First-principles data

Crystal & Space group & Method & Remark & Result \\
\hline
Ti$_8$VReOs$_2$B$_{12}$ & Pmmm & PBEsol & - & density 7.97 g/cm3; decomposition energy (negative if stable) 25 meV/atom; total density of states (TDOS) at E$_F$ 0.21 per eV per atom \\
film of trigonal AlPO$_4$(0001) on SiO$_2$(101) (P4$_1$2$_1$2) & - & r2SCAN+rVV10 with HSE06 band edges & - & valence band step from SiO$_2$ to AlPO$_4$ -0.743 eV; conduction band step from SiO$_2$ to AlPO$_4$ -0.458 eV \\
cubic TiN(100) grown on rhombohedral BaGeF$_6$(11$\bar{2}$0) & - & r2SCAN+rVV10 & this method failed a lab check: work of separation & interface separation energy 0.393 J/m^2 \\
P4/nmm PbClF(001) on P4/nmm CaHI(001) & - & r2SCAN+rVV10 & - & interface separation energy 0.326 J/m^2; shortest distance across the interface 3.74 Å; dipole potential step across the interface 0.464 eV \\
PbTi$_{0.25}$Ge$_{0.75}$O$_3$–NaSbO$_3$ heterointerface on a (001) NaNbO$_3$ substrate & - & a dielectric-dependent hybrid + spin-orbit coupling & this method failed a lab check: barrier for electrons & conduction band step from PbTi$_{0.25}$Ge$_{0.75}$O$_3$ to NaSbO$_3$ -0.991 eV \\
fcc Rh(100)/cubic CaS(100) interface & - & r2SCAN+rVV10 with HSE06 band edges & this method failed a lab check: a barrier's change between two metals on one substrate & φ$_{Bn}$ 1.18 eV; φ$_{Bp}$ 2.22 eV \\
hexagonal AlN(11$\bar{2}$0) grown on tetragonal Ga$_2$AsP(100) [zincblende (110)] & - & r2SCAN+rVV10 & - & interface separation energy 1.16 J/m^2; shortest distance across the interface 1.85 Å; dipole potential step across the interface -0.620 eV \\
film of cubic GaP(110) on hexagonal MoS$_2$(0001) & - & r2SCAN+rVV10 with HSE06 band edges & - & valence band step from MoS$_2$ to GaP -0.144 eV; conduction band step from MoS$_2$ to GaP 0.622 eV \\